At the N12-SX level, a (11-20) slab of K4CdBi2 (R-3m) (9.1-Å-thick slab) shows an electron affinity of 2.3 eV. At the TASK level, the (110) surface of AuSnSb2 (I-42d) (9.0 Å film) shows an electron affinity of 4.4 eV. At the HSEsol level, a (010) slab of SrSbO2Cl (P2_1/m) (4.2-Å-thick slab) shows an electron affinity of 2.8 eV. According to WC, a (100) slab of LiSrBi (Pnma) (12.1-Å-thick slab) has an electron affinity of 3.1 eV. At the HSE06 level, a (100) slab of HgS (Pmmn) (4.2-Å-thick slab) shows an electron affinity of 3.9 eV. According to PBEsol, a (010) slab of MgZn3S4 (Cm) (9.6-Å-thick slab) has an electron affinity of 3.5 eV. At the r2SCAN level, the (100) surface of Ba2CdSb2 (Cmc21) (9.7 Å film) shows an electron affinity of 2.7 eV. At the r2SCAN level, a (100) slab of TeO2 (Fdd2) (9.7-Å-thick slab) shows an electron affinity of 3.6 eV. At the r2SCAN level, a (001) slab of Cu2ZrS3 (C2/m) (19.2-Å-thick slab) shows an electron affinity of 4.2 eV. At the HSE06 level, the (11-20) surface of Ba2CdZnO2S2 (P3m1) (10.2 Å film) shows an electron affinity of 1.8 eV. According to WC, a (11-20) slab of KRhSe2 (R3m) (7.7-Å-thick slab) has an electron affinity of 3.1 eV. At the optPBE-vdW level, a (010) slab of La3ScO6 (Amm2) (18.7-Å-thick slab) shows an electron affinity of 2.4 eV. According to HSE06, the (100) surface of Cd3Hg2S5 (Imm2) (8.3 Å film) has an electron affinity of 4.3 eV. According to r2SCAN, the (110) surface of LiZrRhPb (F-43m) (9.2 Å film) has an electron affinity of 3.0 eV. According to N12, a (10-11)-oriented slab of SiO2 (≈14 Å thick, O → Se substitution at the outermost O sites) has an electron affinity of 4.4 eV. At the HSE06 level, the (100) surface of Ca2MgAsSb (Cmc21) (8.8 Å film) shows an electron affinity of 2.9 eV. According to r2SCAN, a (11-20) slab of Tl2CrF6 (P-3m1) (8.7-Å-thick slab) has an electron affinity of 6.4 eV. According to PBEsol, the (010) surface of YbBr2 (Pnnm) (10.1 Å film) (remark: 4f levels left out) has an electron affinity of 2.9 eV. At the r²SCAN+rVV10 level, a (010) slab of Fe2P2O7 (C2/m) (11.9-Å-thick slab) (remark: doubtful: the cells may differ in a second way, such as a distortion that only some of them made, so their differences needn't come from the stated change) shows an electron affinity of 3.4 eV. At the r2SCAN level, the (001) surface of NaGaAs (C2/m) (21.3 Å film) shows an electron affinity of 2.3 eV. According to HSEsol, the (110) surface of Rb2NaNiF6 (Fm-3m) (5.9 Å film) (remark: doubtful: this k-mesh is coarse for a metal) has an electron affinity of 4.6 eV. At the HISS level, a (11-20) slab of YScAl2N4 (R3m) (6.2-Å-thick slab) shows an electron affinity of 1.8 eV. At the HISS level, a sheet of HfSe3 shows an electron affinity of 4.5 eV. At the r²SCAN-L level, a (010)-oriented slab of Ag2PdF4 (approximately 9 Å thick, indexed in the ordered unit cell, with H on the outermost F sites) shows an electron affinity of 4.7 eV. According to PBEsol, sulfur replacing fluorine in a sheet of UO2F2 (1-in-14 replacement) (remark: doubtful: the result may have an error that comes from the set-up or the analysis) has an electron affinity of 8.0 eV. At the r²SCAN+D3(BJ)-ATM level, a (100) slab of In6P5As (C2) (12.5-Å-thick slab) shows an electron affinity of 4.0 eV. At the r²SCAN+D3(BJ) level, a (100) slab of Ga2BAs3 (I-4m2) (3.8-Å-thick slab) shows an electron affinity of 3.7 eV. At the MS0 level, a freestanding sheet of Pt3TeS4Se (remark: doubtful) shows an electron affinity of 3.8 eV. According to HSE06@PBE, a freestanding sheet of 4H-PbI2 (P6_3mc) (3-layer-thick film) has an electron affinity of 3.7 eV. At the LDA level, a (11-20) slab of CdZn4S2Se3 (R3m) (4.0-Å-thick slab) shows an electron affinity of 3.6 eV. At the r2SCAN level, a (010) slab of LiP (P2_1/c) (4.9-Å-thick slab) shows an electron affinity of 4.1 eV. At the HISS level, the (001) surface of Hf2TiO6 (P42/mnm) (14.0 Å film) shows an electron affinity of 1.4 eV.